| compound | method | remark | distance to the nearest Ta atom (at its lowest site) [Å] | height above the clean surface's outermost atom (at its lowest site) [Å] | Bader charge (at its lowest site) [e] | magnitude of its Hirshfeld spin moment (at its lowest site) [μB] |
|---|---|---|---|---|---|---|
| lone Mo adatom on the Zn-alloyed Ta(110) surface, with Zn in 25% of top-layer sites | r2SCAN+rVV10 | the added element's arrangement is assumed | 2.41 | 1.35 | -0.46 | 0.00 |